First-principles data

Task: estimate the DFT-r2SCAN result for rhombohedral Co3Fe6LuY2 (R-3m, no. 166).
Answer: density of states within about 0.4 eV of the Fermi level 0.654 states/eV per atom, spin polarisation near the Fermi level -48.42 %, largest spin moment on one atom 2.685 μB and energy of mixing from LuY2Fe9 and LuY2Co9 in the R-3m structure -42.86 meV/atom

Q: What does r2SCAN+D4 give for a neutral Mg vacancy (site 1 of 3) in Mg5Ag4Cu (P4/mmm) (40-atom cell)?
A: The density of states within about 0.4 eV of the Fermi level is 0.289 states/eV per atom.